DFT results

Formula	Case	Method	Remark	Result
aqueous hydrolysis of the Si–N bond in the silicon nitride cluster model Si(NHSiH$_{3}$)$_{2}$F–NHSiH$_{3}$, assisted by acetic acid	3 added explicit waters, c(etchant) = 1 mol/L, associative path instead of the lowest path located	ωB97M-V/C-PCM//B3LYP-D4	this method missed its lab check; ωB97M-V's Si-N barriers are far below those from measured etch rates	Gibbs free energy of activation ΔG‡ at 25 °C for the greatest climb from the reactants or any previously reached minimum 65.8 kJ/mol
attack of HF$_{2}$⁻(aq) that breaks the Zr–O bond of ZrF$_{3}$-OSi(OH)$_{3}$ (a cluster representing zirconium silicate)	3 addl. explicit H2O, 1 M etchant, alt. path (not lowest found), ligand association at the metal first	ωB97M-V/C-PCM//B3LYP-D4	this method missed its lab check; the metal has fewer neighbors than in many solids, so may react far more easily than its film; the metal may hold too few waters; ωB97M-V's barriers on metals are below measured ones; forms with a further bridge, which can be much lower, were left out	Gibbs free energy of activation ΔG‡ at 25 °C for the greatest climb from the reactants or any previously reached minimum 46.8 kJ/mol
aqueous Ti–N bond scission via acid hydrolysis with H$_{3}$O⁺ in a Ti(OH)$_{3}$-NHTi(OH)$_{3}$ cluster representing the oxidized surface of titanium nitride	explicit solvation by 3 extra waters, 1 molar etchant, hydrolytic mechanism	LC-ωPBE-D3(BJ)/SMD//B3LYP-D4	this method missed its lab check; rough, as its top isn't a saddle; the metal has fewer neighbors than in many solids, so may react far more easily than its film; the metal may hold too few waters; ωB97M-V's barriers on metals are below measured ones; forms with a further bridge, which can be much lower, were left out	Gibbs free energy of activation ΔG‡ at 25 °C for the greatest climb from the reactants or any previously reached minimum 29.7 kJ/mol; log10 of the per-bond transition state theory rate in s⁻¹ at 25 °C in 1 M etchant 7.6
the aqueous cleavage of the Si-O bond of SiF3-OSi(OH)F2 (a cluster model of SiO2) by HF2⁻	3 further explicit waters, etchant at 1 mol/L, associative path	ωB97M-V/C-PCM//B3LYP-D4	this method missed its lab check	largest free energy barrier at 25 °C measured from the reactants or any preceding on- or off-pathway minimum 28.2 kJ/mol; log10 of the per-bond transition state theory rate in s⁻¹ at 25 °C in 1 M etchant 7.9
the aqueous cleavage of the In-As bond of In(OH)2(H2O)-AsH2 (a cluster model of InAs) by HF	6 further explicit waters, etchant at 1 mol/L, an alternative to the lowest path found, a path on which the metal first binds the new group	ωB97M-V/SMD//B3LYP-D4	this method missed its lab check; rough, as a constrained structure stands in for a saddle; the metal has fewer neighbors than in many solids, so may react far more easily than its film; the metal may hold too few waters; ωB97M-V's barriers on metals are below measured ones	Gibbs free energy of activation ΔG‡ at 25 °C for the greatest climb from the reactants or any previously reached minimum 92.4 kJ/mol
the aqueous cleavage of the Ga-P bond of Ga(OH)2(H2O)-PH2 (a cluster model of GaP) by H3PO4	4 further explicit waters, etchant at 1 mol/L, a path on which the metal first binds the new group	PBE0-D3(BJ)/SMD//B3LYP-D4	this method missed its lab check; the metal has fewer neighbors than in many solids, so may react far more easily than its film; the metal may hold too few waters; ωB97M-V's barriers on metals are below measured ones	Gibbs free energy of activation ΔG‡ at 25 °C for the greatest climb from the reactants or any previously reached minimum 62.3 kJ/mol; log10 of the per-bond transition state theory rate in s⁻¹ at 25 °C in 1 M etchant 1.9
the aqueous cleavage of the Si-O bond of Si(OSiH3)(OH)F-OSiH3 (a cluster model of SiO2) by F⁻ with NH4⁺	3 further explicit waters, etchant at 1 mol/L, its parts already together, associative path	r²SCAN-D4/SMD//B3LYP-D4	this method missed its lab check	Gibbs free energy of activation ΔG‡ at 25 °C for the greatest climb from the reactants or any previously reached minimum 62.3 kJ/mol; log10(k$_{Eyring}$/s⁻¹) per bond at 25 °C with 1 mol/L pre-associated etchant 1.9
reaction in which H$_{2}$O$_{2}$ in water oxidizes the germanium–silicon bond of the SiGe model cluster GeH(OH)$_{2}$-SiH$_{3}$	3 further explicit waters, etchant at 1 mol/L, a second alternative to the lowest path found, multistep oxidation	ωB97M-V/C-PCM//B3LYP-D4	this method missed its lab check; rough, as a constrained structure stands in for a saddle; ωB97M-V's barriers for Ge and SiGe are far above those from measured etch rates	Gibbs free energy of activation ΔG‡ at 25 °C for the greatest climb from the reactants or any previously reached minimum 86.6 kJ/mol
aqueous oxidation of an edge Si(OH)$_{2}$-Si linkage in an H-terminated 10-atom Si cluster that represents the (100) surface, by H$_{2}$O$_{2}$ in the presence of HCl	3 additional explicit waters, 1 M preassociated etchant, alternative (not the lowest) path, multistep oxidation	ωB97M-V/C-PCM//B3LYP-D4	this method missed its lab check; probably too high, as this functional overestimates saddles with a long O-O bond	Gibbs free energy of activation ΔG‡ at 25 °C for the greatest climb from the reactants or any previously reached minimum 103.4 kJ/mol
aqueous cleavage of the Ge-O bond of Ge(OH)3-OSiH3 (a cluster model of SiGe's oxide) by oxalic acid	microsolvated by 3 extra waters, 1 mol/L etchant, associative route	ωB97M-V/SMD//B3LYP-D4	this method missed its lab check	Gibbs free energy of activation ΔG‡ at 25 °C for the greatest climb from the reactants or any previously reached minimum 50.3 kJ/mol; log10 of the per-bond transition state theory rate in s⁻¹ at 25 °C in 1 M etchant 4.0; log10 of the bimolecular Eyring rate constant per bond (L mol⁻¹ s⁻¹, 25 °C, dilute limit) 4.0
the aqueous cleavage of the Si-N bond of Si(NH2)3-N(CH3)SiH3 (a cluster model of SiCN) by water	3 further explicit waters, in pure water, associative path	ωB97M-V/C-PCM//B3LYP-D4	this method missed its lab check; ωB97M-V's Si-N barriers are far below those from measured etch rates	Gibbs free energy of activation ΔG‡ at 25 °C for the greatest climb from the reactants or any previously reached minimum 90.4 kJ/mol
aqueous cleavage of the Si-O bond of SiF-O at a corner of the cube Si8O12, whose other corners bear H (a cluster model of SiO2) by HF with H3O⁺	microsolvated by 3 additional H2O, c(preassociated etchant) = 1 mol/L, associative path	PBE0-D3(BJ)/SMD//B3LYP-D4	this method missed its lab check	Gibbs free energy of activation ΔG‡ at 25 °C for the greatest climb from the reactants or any previously reached minimum 81.7 kJ/mol; log10(k$_{Eyring}$/s⁻¹) per bond at 25 °C with 1 mol/L pre-associated etchant -1.5